When a layer of atomic N on the Mo(110) surface (N coverage of 5.3 atoms/nm²) is calculated with r2SCAN+rVV10 on rescaled rev-vdW-DF2 geometries (remark: the same calculation in rev-vdW-DF2 missed its lab check on pure metals), the mean adsorption energy per N atom (N taken from gaseous NH3 minus 3/2 H2, negative if exothermic) is -1.02 eV.
We ran r2SCAN+rVV10 on rescaled rev-vdW-DF2 geometries on a layer of atomic N on the Rh(111) surface (5.3 N atoms/nm²) (remark: the same calculation in rev-vdW-DF2 missed its lab check on pure metals; the slab may have a lower magnetic state) and found that its mean adsorption energy per N atom (N taken from gaseous NH3 minus 3/2 H2, negative if exothermic) is 0.55 eV.